Formula  Space group  Case  Functional  Remark  Result
Ag3 Pt1  Pm-3m  +1% uniaxial strain along [111]  HSEsol  -  V/N 16.2 Å^3/atom
ordered BeCl<sub>1.5</sub>I<sub>0.5</sub>  Cm  -  r²SCAN+D3(BJ)  without LO-TO splitting  highest Γ-point phonon frequency 664 cm^-1
Lu1 N2 O1 Ta1  Ima2  -  PBEsol  -  static relative permittivity 106.8
NbIr  P4/mmm  -1.5% uniaxial strain along [100]  r²SCAN  without LO-TO splitting  highest Γ-point phonon frequency 208 cm^-1